Calculated properties

Ag2Al2S2TeSe (space group P1) was studied in rMS-RPBEl, where its hole mass (harmonic mean over directions) equals 0.497 m_e and its energy of mixing from AgAlSTe and AgAlSSe in the Cc structure equals 3.830 meV/atom.
Within rVV10, a 2D sheet of MoSSe (space group R3m) (2 layers) is found to have a hole mass (harmonic mean over directions) of 0.795 m_e.
Within r²SCAN+D3(BJ), Ge3As2P (space group C2/m) is found to have a hole mass (harmonic mean over directions) of 0.316 m_e.
BeZnTe2 (space group Cm) was studied in DFT (LDA), where its hole mass (harmonic mean over directions) equals 0.250 m_e.
Within AK13, Li2SOH2 (space group Pmn21) (remark: doubtful) is found to have a hole mass (harmonic mean over directions) of 1.518 m_e.
Within r²SCAN+rVV10, AlGa5Te6 (space group Cm) is found to have a hole mass (harmonic mean over directions) of 0.239 m_e.
YScInN3 (space group Pmmn) was studied in SCAN+rVV10 (remark: doubtful), where its hole mass (harmonic mean over directions) equals 0.577 m_e.
Within DFT-HSE06, GaAlSe3 (space group Cc) is found to have a hole mass (harmonic mean over directions) of 0.564 m_e.
Tl2HfCl4I2 (space group C2/m) was studied in DFT-PBEsol, where its hole mass (harmonic mean over directions) equals 0.627 m_e, its shear modulus (Hill average) equals 5.21 GPa, its Young's modulus (Hill average) equals 13.90 GPa, its highest zone-centre vibration of the computed cell equals 314.6 cm⁻¹, its Poisson's ratio (Hill average) equals 0.333 and its longitudinal speed of sound in a polycrystal equals 1.892 km/s.
Within DFT-PBEsol, a 2D sheet of ordered GaTe0.5S0.5 is found to have a hole mass (harmonic mean over directions) of 0.208 m_e and a highest zone-centre vibration of the computed cell of 335.6 cm⁻¹.
KNaTaNbO6 (space group Pmmm) was studied in rMGGAC (remark: doubtful), where its hole mass (harmonic mean over directions) equals 1.532 m_e.
CdZn2SSe2 (space group I-4m2) was studied in DFT-r2SCAN, where its hole mass (harmonic mean over directions) equals 0.309 m_e.